Computed values

transition-state theory on rev-vdW-DF2//r2SCAN+rVV10 predicts that the etch step (*O)3Si(OSi(CH3)3) + H2O(g) → (*O)3Si(OH) + Si(CH3)3(OH)(g) (H2O replacing OSi(CH3)3) on amorphous SiO2 with 2.1 OSiMe3 and 2.1 OH per nm² (at the Si that starts bonded to O at 1.59, O at 1.61, O at 1.65 and O at 1.65 Å, whose 1.59 Å bond breaks, 1.45 nm² cell) (remark: r2SCAN+rVV10 missed its lab check on barriers; one patch of a glass that a learned potential made; one site of one small amorphous model) has a log10 of the rate of crossing the barrier in s⁻¹ (from the gas at 1 Torr, per free site, 25 °C) of -11.6, a log10 of the rate of crossing the barrier in s⁻¹ (from the gas at 1 Torr, per free site, 250 °C) of -5.8, a log10 of the rate of crossing the barrier in s⁻¹ (from the gas at 1 Torr, per free site, 600 °C) of -2.6, a log10 of the rate constant of crossing the barrier in s⁻¹ (from the adsorbed state, 25 °C) of -6.7, a log10 of the rate constant of crossing the barrier in s⁻¹ (from the adsorbed state, 250 °C) of 1.1 and a log10 of the rate constant of crossing the barrier in s⁻¹ (from the adsorbed state, 600 °C) of 5.2.
HSE06 predicts that Fe on Ga's site next to interstitial N in wurtzite GaN [P63mc] (in its lowest form at each charge) (remark: not checked against measurements) has a relaxation volume (charge 0) of 10.7 Å³, a slope of the formation energy with tensile biaxial strain in the (001) plane (charge 0) of -98 meV/%, a slope of the formation energy with tensile strain under uniaxial stress along [100] (charge 0, minimum over orientations) of -49 meV/% and a slope of the formation energy with tensile strain under uniaxial stress along [100] (charge 0, maximum over orientations) of -2 meV/%.
r²SCAN predicts that the complex formed by a Zn dopant on an Al site and an Al-site vacancy in theta-aluminum(III) oxide [C2/m] (in the lowest-energy configuration along its migration path) (remark: the pair may not be bound; a rival form or path lies close; an unsure charge correction; not checked against measurements) has a relaxation volume (charge -4, Fermi level at the valence band top) of 6.0 Å³ and a relaxation volume (charge -4, Fermi level at the conduction band bottom) of -22.7 Å³.
rev-vdW-DF2 gives the dissociation of adsorbed HCOOH into adsorbed CHOH and O on Cl-precovered Ru(0001) (5.9 Cl atoms per nm²) (1.02 nm² surface supercell) (remark: this method missed its lab check on clean surfaces' barriers) an activation barrier from the adsorbed reactant of 1.07 eV and an energy of the transition state less that on the clean surface, both relative to the gas of 0.48 eV.
harmonic transition-state theory on RPBE//rev-vdW-DF2 predicts that decomposition of surface-bound CN into carbon and N adatoms on Ir(100) has a log10 of the forward rate constant in s⁻¹ (200 °C) of -2.9, a log10 of the forward rate constant in s⁻¹ (300 °C) of -0.1, a log10 of the forward rate constant in s⁻¹ (400 °C) of 1.8 and a log10 of the backward rate constant in s⁻¹ (300 °C, per site at unit coverages) of -1.0.
DD-PBE0 gives vacant O site in amorphous Ga–Sn–Zn oxide (Ga:Sn:Zn = 1:2:4) (averaged across sites, E_F at the CBM, relative to half the O₂ energy) (remark: a learned potential made the glass; not checked against measurements) a formation energy (charge +2) of 4.16 eV.
HSE06 predicts that the complex formed by a F dopant on an O site and a N dopant on an O site in cubic yttrium sesquioxide [Ia3̄] (charge +1, spin 1/2, about C1 symmetry, nucleus: O with 4 Y at 2.26 to 2.35 Å, 3.02 Å from the atom with the most spin) has a net p spin on the atom (in its PAW sphere) of 0.027 electrons.
optB88-vdW on rev-vdW-DF2 geometries gives an ordered monolayer of the thiol C4H10S (R-SH → RS* + ½ H2, R = butyl) on unmodified copper (110) (1-molecule cell, 5.58 molecules/nm²) (remark: not checked against measurements; noisy by about 0.05 eV) a work function of the uncoated surface of 4.74 eV.